First-principles data

At the rVV10 level, monoclinic SbCl$_5$ (No. 14) shows a conduction-band effective mass of 0.72 mₑ. According to DFT-PBEsol, tetragonal Nd-Ag-In compound NdAgIn$_3$ (No. 107) has a cell volume per atom of 24.7 Å^3/atom. According to WC, trigonal MgMnF$_6$ (magnesium manganese fluoride) (No. 149) has a cell volume per atom of 11.2 Å^3/atom. According to HSE06+D3, triclinic C$_{10}$H$_{12}$N$_2$O$_8$S$_2$ (No. 2) (under biaxial strain of +1% in the (001) plane) has a lattice parameter a of 6.803 Å, a unit-cell parameter b of 7.110 Å, a c of 7.929 Å, a crystal density of 1.654 g/cc, an average distance from each atom to its closest neighbor of 1.180 Å and a shortest bond length from H to its first coordination sphere of 1.038 Å.